DFT results

compound & case & method & d(As–In) at the TS (bond formed) [Å] & d(H–P) at the TS (bond formed) [Å] & transition-state interatomic distance of the As–H bond broken in the reaction [Å] & lower bound on the imaginary mode frequency at the first-order saddle point [cm⁻¹] \\
\hline
clean InP(001)-2×4 with mixed dimers & reaction AsH2C(CH3)3(g) → AsHC(CH3)3* + H* (dissociative adsorption; AsHC(CH3)3 goes to the In atom and H to the P atom) at the two atoms of one dimer (bare In and bare P), 2.77 nm² cell & r2SCAN+rVV10 & 2.69 & 1.82 & 1.75 & 791 \\